At the PBEsol level, AlGaO3 [No. 155] shows a formation energy of -2.51 eV/atom.
According to PBE+D4, BiSb3Se2Te3S [No. 8] has a formation energy of -0.24 eV/atom.
At the r2SCAN level, MoW2O9 [No. 164] shows a formation energy of -2.16 eV/atom.
According to WC, ordered Ga1.5Al0.5O3 [No. 8] (remark: doubtful: it includes the strain energy of another functional's geometry) has a formation energy of -2.15 eV/atom.
According to PBEsol, Zn3HgS2Te2 [No. 156] has a formation energy of -0.43 eV/atom.
At the MACE-MPA-0 (machine-learned potential) level, BaCuO2 [No. 63] shows a formation energy of -1.77 eV/atom.
In the lab, Zn2TiO4 (P4322) shows a formation enthalpy of -1649.8 kJ/mol (tetragonal, 298 K). At the PBEsol level, Zn2TiO4 [No. 95] shows a formation energy of -2.19 eV/atom.
According to PBE, a sheet of Sc4SeTeS4 has a formation energy of -1.57 eV/atom.
At the PBE level, ZnCd2Sb2P4 [No. 111] shows a formation energy of 0.17 eV/atom.
According to PET-OMat-S (machine-learned potential), La2Co3 [No. 64] has a formation energy of -0.07 eV/atom.
When InTe (I4/mcm) is measured, the formation enthalpy is -17.2 kcal/mol (298 K). At the PET-MAD-S 1.6+D3(BJ) (machine-learned potential) level, InTe [No. 187] shows a formation energy of -0.47 eV/atom.
At the WC level, Pt3ZnS4O2 [No. 38] (remark: doubtful: it includes the strain energy of another functional's geometry) shows a formation energy of -0.54 eV/atom.